DFT results

Task: estimate the scalar-relativistic LDA result for a neutral He atom interacting with a neutral Sn atom in vacuum (collision treated classically, repulsive wall only, lowest state found, as a function of relative translational energy) (remark: not checked against measurements).
Answer: transport cross section at 100 eV 1.76 Å², transport cross section at 300 eV 0.871 Å², transport cross section at 1000 eV 0.357 Å² and transport cross section at 3000 eV 0.132 Å²

Q: What does scalar-relativistic r2SCAN give for a neutral Ta atom interacting with a neutral Ir atom in vacuum (collision treated classically, repulsive wall only, lowest state found, as a function of relative translational energy) (remark: not checked against measurements)?
A: The transport cross section at 100 eV is 5.05 Å², the transport cross section at 300 eV is 3.50 Å², the transport cross section at 1000 eV is 2.15 Å² and the transport cross section at 3000 eV is 1.28 Å².

Task: estimate the scalar-relativistic LDA result for an isolated pair of neutral Mo and I atoms (lowest electronic state found, classical scattering by the repulsive part of the potential, by centre-of-mass energy) (remark: not checked against measurements).
Answer: transport cross section at 100 eV 5.57 Å², transport cross section at 300 eV 3.52 Å², transport cross section at 1000 eV 1.92 Å² and transport cross section at 3000 eV 1.04 Å²

Q: What does scalar-relativistic ωB97M-V give for an isolated pair of neutral Ne and Cs atoms (lowest electronic state found, classical scattering by the repulsive part of the potential, by centre-of-mass energy) (remark: not checked against measurements)?
A: The transport cross section at 100 eV is 3.62 Å², the transport cross section at 300 eV is 2.16 Å² and the transport cross section at 1000 eV is 1.07 Å².

Q: What does scalar-relativistic r2SCAN give for an isolated pair of neutral Sc and Os atoms (lowest electronic state found, classical scattering by the repulsive part of the potential, by centre-of-mass energy) (remark: not checked against measurements)?
A: The transport cross section at 100 eV is 3.95 Å², the transport cross section at 300 eV is 2.61 Å², the transport cross section at 1000 eV is 1.50 Å² and the transport cross section at 3000 eV is 0.799 Å².

Q: What does scalar-relativistic Hartree-Fock give for a neutral Pd atom interacting with a neutral Pb atom in vacuum (collision treated classically, repulsive wall only, lowest state found, as a function of relative translational energy) (remark: not checked against measurements)?
A: The transport cross section at 100 eV is 5.81 Å², the transport cross section at 300 eV is 3.81 Å², the transport cross section at 1000 eV is 2.18 Å² and the transport cross section at 3000 eV is 1.23 Å².

Task: estimate the scalar-relativistic ωB97M-V result for a neutral Be atom interacting with a neutral Ne atom in vacuum (collision treated classically, repulsive wall only, lowest state found, as a function of relative translational energy) (remark: not checked against measurements).
Answer: transport cross section at 100 eV 1.24 Å², transport cross section at 300 eV 0.607 Å², transport cross section at 1000 eV 0.199 Å² and transport cross section at 3000 eV 0.0628 Å²

Task: estimate the scalar-relativistic Hartree-Fock result for a neutral La atom interacting with a neutral Bi atom in vacuum (collision treated classically, repulsive wall only, lowest state found, as a function of relative translational energy) (remark: not checked against measurements).
Answer: transport cross section at 100 eV 6.88 Å², transport cross section at 300 eV 4.29 Å², transport cross section at 1000 eV 2.42 Å² and transport cross section at 3000 eV 1.34 Å²

Task: estimate the scalar-relativistic LDA result for an isolated pair of neutral H and Au atoms (lowest electronic state found, classical scattering by the repulsive part of the potential, by centre-of-mass energy) (remark: not checked against measurements).
Answer: transport cross section at 100 eV 1.16 Å², transport cross section at 300 eV 0.596 Å², transport cross section at 1000 eV 0.235 Å² and transport cross section at 3000 eV 0.0868 Å²

Task: estimate the scalar-relativistic MP2 result for a neutral F atom interacting with a neutral In atom in vacuum (collision treated classically, repulsive wall only, lowest state found, as a function of relative translational energy) (remark: not checked against measurements).
Answer: transport cross section at 100 eV 3.19 Å², transport cross section at 300 eV 1.88 Å², transport cross section at 1000 eV 0.934 Å² and transport cross section at 3000 eV 0.433 Å²

Task: estimate the scalar-relativistic LDA result for a neutral He atom interacting with a neutral W atom in vacuum (collision treated classically, repulsive wall only, lowest state found, as a function of relative translational energy) (remark: not checked against measurements).
Answer: transport cross section at 100 eV 1.71 Å², transport cross section at 300 eV 0.899 Å², transport cross section at 1000 eV 0.388 Å² and transport cross section at 3000 eV 0.156 Å²

Q: What does scalar-relativistic MP2 give for a neutral Br atom interacting with a neutral Y atom in vacuum (collision treated classically, repulsive wall only, lowest state found, as a function of relative translational energy) (remark: not checked against measurements; less sure, as one determinant describes the pair poorly)?
A: The transport cross section at 100 eV is 4.93 Å², the transport cross section at 300 eV is 2.96 Å², the transport cross section at 1000 eV is 1.53 Å² and the transport cross section at 3000 eV is 0.809 Å².

Q: What does scalar-relativistic MP2 give for a neutral Be atom interacting with a neutral Mo atom in vacuum (collision treated classically, repulsive wall only, lowest state found, as a function of relative translational energy) (remark: not checked against measurements)?
A: The transport cross section at 100 eV is 2.20 Å², the transport cross section at 300 eV is 1.20 Å², the transport cross section at 1000 eV is 0.531 Å² and the transport cross section at 3000 eV is 0.216 Å².

Q: What does scalar-relativistic ωB97M-V give for an isolated pair of neutral H and Pd atoms (lowest electronic state found, classical scattering by the repulsive part of the potential, by centre-of-mass energy) (remark: not checked against measurements)?
A: The transport cross section at 100 eV is 1.02 Å², the transport cross section at 300 eV is 0.510 Å², the transport cross section at 1000 eV is 0.185 Å² and the transport cross section at 3000 eV is 0.0588 Å².

Q: What does scalar-relativistic Hartree-Fock give for a neutral F atom interacting with a neutral Mn atom in vacuum (collision treated classically, repulsive wall only, lowest state found, as a function of relative translational energy) (remark: not checked against measurements)?
A: The transport cross section at 100 eV is 2.29 Å², the transport cross section at 300 eV is 1.25 Å², the transport cross section at 1000 eV is 0.621 Å² and the transport cross section at 3000 eV is 0.272 Å².

Q: What does scalar-relativistic MP2 give for a neutral Ga atom interacting with a neutral Kr atom in vacuum (collision treated classically, repulsive wall only, lowest state found, as a function of relative translational energy) (remark: not checked against measurements)?
A: The transport cross section at 100 eV is 4.16 Å², the transport cross section at 300 eV is 2.50 Å², the transport cross section at 1000 eV is 1.39 Å² and the transport cross section at 3000 eV is 0.723 Å².

Q: What does scalar-relativistic ωB97M-V give for a neutral Co atom interacting with a neutral Au atom in vacuum (collision treated classically, repulsive wall only, lowest state found, as a function of relative translational energy) (remark: not checked against measurements)?
A: The transport cross section at 100 eV is 4.43 Å², the transport cross section at 300 eV is 2.82 Å², the transport cross section at 1000 eV is 1.61 Å² and the transport cross section at 3000 eV is 0.905 Å².

Q: What does scalar-relativistic CCSD(T) give for an isolated pair of neutral Li and Nb atoms (lowest electronic state found, classical scattering by the repulsive part of the potential, by centre-of-mass energy) (remark: not checked against measurements)?
A: The transport cross section at 100 eV is 1.98 Å², the transport cross section at 300 eV is 1.02 Å², the transport cross section at 1000 eV is 0.438 Å² and the transport cross section at 3000 eV is 0.163 Å².

Q: What does scalar-relativistic LDA give for a neutral Be atom interacting with a neutral Ru atom in vacuum (collision treated classically, repulsive wall only, lowest state found, as a function of relative translational energy) (remark: not checked against measurements)?
A: The transport cross section at 100 eV is 2.09 Å², the transport cross section at 300 eV is 1.17 Å², the transport cross section at 1000 eV is 0.532 Å² and the transport cross section at 3000 eV is 0.222 Å².

Task: estimate the scalar-relativistic Hartree-Fock result for a neutral Mn atom interacting with a neutral Te atom in vacuum (collision treated classically, repulsive wall only, lowest state found, as a function of relative translational energy) (remark: not checked against measurements).
Answer: transport cross section at 100 eV 4.75 Å², transport cross section at 300 eV 2.90 Å², transport cross section at 1000 eV 1.50 Å² and transport cross section at 3000 eV 0.785 Å²

Task: estimate the scalar-relativistic CCSD(T) result for a neutral Se atom interacting with a neutral La atom in vacuum (collision treated classically, repulsive wall only, lowest state found, as a function of relative translational energy) (remark: not checked against measurements; less sure, as one determinant describes the pair poorly).
Answer: transport cross section at 100 eV 5.43 Å², transport cross section at 300 eV 3.34 Å², transport cross section at 1000 eV 1.80 Å² and transport cross section at 3000 eV 0.945 Å²

Q: What does scalar-relativistic r2SCAN give for a neutral F atom interacting with a neutral K atom in vacuum (collision treated classically, repulsive wall only, lowest state found, as a function of relative translational energy) (remark: not checked against measurements)?
A: The transport cross section at 100 eV is 2.22 Å², the transport cross section at 300 eV is 1.28 Å², the transport cross section at 1000 eV is 0.594 Å² and the transport cross section at 3000 eV is 0.236 Å².

Q: What does scalar-relativistic LDA give for a neutral F atom interacting with a neutral Zn atom in vacuum (collision treated classically, repulsive wall only, lowest state found, as a function of relative translational energy) (remark: not checked against measurements)?
A: The transport cross section at 100 eV is 2.40 Å², the transport cross section at 300 eV is 1.38 Å², the transport cross section at 1000 eV is 0.662 Å² and the transport cross section at 3000 eV is 0.305 Å².

Task: estimate the scalar-relativistic CCSD(T) result for a neutral P atom interacting with a neutral Ag atom in vacuum (collision treated classically, repulsive wall only, lowest state found, as a function of relative translational energy) (remark: not checked against measurements).
Answer: transport cross section at 100 eV 3.70 Å², transport cross section at 300 eV 2.33 Å², transport cross section at 1000 eV 1.21 Å² and transport cross section at 3000 eV 0.583 Å²

Q: What does scalar-relativistic PBE0 give for a neutral C atom interacting with a neutral Cl atom in vacuum (collision treated classically, repulsive wall only, lowest state found, as a function of relative translational energy) (remark: not checked against measurements)?
A: The transport cross section at 100 eV is 2.01 Å², the transport cross section at 300 eV is 1.06 Å², the transport cross section at 1000 eV is 0.423 Å² and the transport cross section at 3000 eV is 0.161 Å².

Q: What does scalar-relativistic PBE0 give for a neutral Ca atom interacting with a neutral I atom in vacuum (collision treated classically, repulsive wall only, lowest state found, as a function of relative translational energy) (remark: not checked against measurements)?
A: The transport cross section at 100 eV is 5.10 Å², the transport cross section at 300 eV is 2.98 Å², the transport cross section at 1000 eV is 1.47 Å² and the transport cross section at 3000 eV is 0.728 Å².

Q: What does scalar-relativistic CCSD(T) give for a neutral In atom interacting with a neutral Sn atom in vacuum (collision treated classically, repulsive wall only, lowest state found, as a function of relative translational energy) (remark: not checked against measurements; less sure, as one determinant describes the pair poorly)?
A: The transport cross section at 300 eV is 3.59 Å².

Task: estimate the scalar-relativistic MP2 result for a neutral Rh atom interacting with a neutral Hf atom in vacuum (collision treated classically, repulsive wall only, lowest state found, as a function of relative translational energy) (remark: not checked against measurements; less sure, as one determinant describes the pair poorly; far from CCSD(T), as second order isn't enough).
Answer: transport cross section at 100 eV 4.60 Å², transport cross section at 300 eV 3.16 Å², transport cross section at 1000 eV 1.90 Å² and transport cross section at 3000 eV 1.08 Å²

Q: What does scalar-relativistic ωB97M-V give for a neutral Cu atom interacting with a neutral Ag atom in vacuum (collision treated classically, repulsive wall only, lowest state found, as a function of relative translational energy) (remark: not checked against measurements)?
A: The transport cross section at 100 eV is 4.27 Å², the transport cross section at 300 eV is 2.67 Å², the transport cross section at 1000 eV is 1.45 Å² and the transport cross section at 3000 eV is 0.788 Å².

Q: What does scalar-relativistic r2SCAN give for a neutral N atom interacting with a neutral Br atom in vacuum (collision treated classically, repulsive wall only, lowest state found, as a function of relative translational energy) (remark: not checked against measurements)?
A: The transport cross section at 100 eV is 2.52 Å², the transport cross section at 300 eV is 1.47 Å², the transport cross section at 1000 eV is 0.669 Å² and the transport cross section at 3000 eV is 0.292 Å².

Q: What does scalar-relativistic CCSD(T) give for a neutral Ag atom interacting with a neutral Ir atom in vacuum (collision treated classically, repulsive wall only, lowest state found, as a function of relative translational energy) (remark: not checked against measurements)?
A: The transport cross section at 100 eV is 5.33 Å² and the transport cross section at 300 eV is 3.49 Å².

Q: What does scalar-relativistic LDA give for a neutral F atom interacting with a neutral Ni atom in vacuum (collision treated classically, repulsive wall only, lowest state found, as a function of relative translational energy) (remark: not checked against measurements)?
A: The transport cross section at 100 eV is 2.20 Å², the transport cross section at 300 eV is 1.27 Å², the transport cross section at 1000 eV is 0.630 Å² and the transport cross section at 3000 eV is 0.289 Å².